Compound	Case	Theory	Remark	Result
dimerized Si(100) slab (2×1 reconstruction, one terminal H per dimer atom)	band of the umbrella of CH3 bonded to Si (3 modes per cell) at the reacting site after the step Si-H* + SiMe3Cl → Si-SiMe3* + HCl, in-plane cell area of 1.2 nm²	r²SCAN+rVV10	the product may have lower forms	harmonic wavenumber (intensity-weighted mean) 1255 cm-1; harmonic wavenumber with D in place of H 993 cm-1
amorphous SiO2 with 4.1 OH per nm²	band of the antisymmetric Si-C stretch of CH3 bonded to Si (mixed with the rock of CH3 bonded to Si; skeletal bend at Si bonded to two C, N and O; one mode per cell) at the reacting site before the step O-H* + O-SiMe2(NMe2)* → (O)2SiMe2* + HNMe2 (earlier: SiMe2(NMe2)2 binds at O-H and loses NMe2 as HNMe2), 1.5 nm² cell	r²SCAN+rVV10	such values missed their lab check in r2SCAN+rVV10; one small patch, and a learned potential made the glass	harmonic wavenumber 807 cm-1